Calculated properties

## CdGeAs2 (cadmium germanium arsenide) in No. 39, +1.6% biaxial strain parallel to (100), zero out-of-plane strain
HSE06 results
calculated band gap: 0.00 eV
lab value: unstrained CdGeAs2 (phase not stated): band gap 0.53 eV (crystalline state, from electrical measurements)

## Li2FeTe2 in No. 115
PBEsol results
remark: not the ground state
net magnetic moment: 0.79 μB per atom

## Mn5Ga3Pb2 in No. 63
PBE results
formation energy: 0.21 eV per atom

## cubic gallium nitride, under uniaxial strain of +2.25% in the [111] direction
HSE06@PBE results
calculated smallest direct gap: 2.559 eV
lab value: unstrained GaN (zincblende, F-43m): band gap 3.3 eV (direct)

## FeAlO3 in No. 155, 2 GPa
PBEsol results
calculated smallest direct gap: 0.759 eV

## SrAl4O7 (strontium dialuminate) in No. 15, -3.6% strain along [100], no Poisson relaxation
CHGNet 0.3.0 (machine-learned potential) results
energy relative to the unstrained cell: 7.567 meV/atom
uniaxial stress, positive in tension: -5.259 GPa

## In2SeS, sheet
PBE+D4 results
mean in-plane Young's modulus of the sheet: 52.31 N/m

## MnFePtCo in No. 99, under uniaxial strain of -3% in the [001] direction
PBEsol results
remark: doubtful
spin polarisation near the Fermi level: -49.32 %

## ZrNiSi2 in No. 31, -1.5% biaxial strain parallel to (010), zero out-of-plane strain
MACE-MPA-0 (machine-learned potential) results
energy relative to the unstrained cell: 7.487 meV/atom
mean in-plane stress, positive in tension: -5.870 GPa

## chalcopyrite magnesium silicon phosphide in No. 122
PBEsol results
calculated smallest direct gap: 1.146 eV
lab value: band gap 2.03 eV (chalcopyrite)

## Hg2SO4 (mercurous sulfate) in No. 13, -3% (001) biaxial strain
r2SCAN+rVV10 results
hole mass (harmonic mean over directions): 0.507 m_e

## ordered MoS1.5Se0.5 in No. 156, +1% strain along [1-100], no Poisson relaxation
HSE06@PBE results
calculated smallest direct gap: 1.883 eV